First-principles data

## amorphous SiO2 slab bearing 4.1 OH per square nanometer of surface, band of the bend of OH bonded to Si (mixed with the Si-O stretch of OH bonded to Si; O-C stretch of CH3 bonded to O; 2 modes per cell) at the reacting site after the step O-H* + Si(nPr)(OMe)3 → O-Si(nPr)(OMe)2* + MeOH, 1.5 nm² cell
DFT (PBEsol) results
remark: not checked against measurements; one small patch, and a learned potential made the glass; another conformer than in r2SCAN+rVV10; the product may have lower forms; rough, from few k-points
infrared intensity (per cell, summed over both in-plane directions): 300 km/mol